Computed values

| Crystal | System | Functional | Remark | Result |
|---|---|---|---|---|
| Pt(111) (clean surface) | surface Pt atom (bonded to 9 Pt, and to Co of the adsorbate; level with the adsorbate-free surface's top heavy atom; one of 2 alike) beside the adsorbed product of the step Co(C5H5)(CO)* → Co(C5H5)* + CO* (earlier: CoCp(CO)2 dissociates at its bond to CO), adsorbed at a surface density of 0.94 × 10¹⁴ per cm² | r2SCAN ΔSCF on r2SCAN+rVV10 geometries | its lab check passed, but had no case like this; the program warned about the relaxation's electronic state; the product may have lower forms | EB(Pt 4f7/2) (EF = 0, calibrated to one experimental line) 71.09 eV; Pt 4f7/2 binding energy shift relative to the substrate peak 0.03 eV; Pt 4f7/2 XPS shift due to initial-state effects, measured from the substrate's own peak -0.15 eV; final-state (screening) contribution to the Pt 4f7/2 binding energy shift from the substrate line 0.18 eV |
| amorphous Si42C10O64 cell representing H-free SiOC with 9 at.% C | reaction Si-C + CH3OH → Si-OCH3 + H-C of one molecule with one Si-C bond, scissile bond 1.94 Å, one site picked for a low-lying TS, Si reaction center bound to 3 O and 1 C, departing C bound to 4 Si at 106°, 110° and 114° from the scissile bond | r2SCAN on r2SCAN+rVV10 geometries | barely checked against measurements; the glass is a bond-switching model; probably about 0.2 eV too low, to judge by coupled cluster on molecules | ΔE‡ (relative to the separated gas molecule and glass) 0.63 eV; ΔE‡ relative to the molecule's lowest minimum beside the bond 0.99 eV |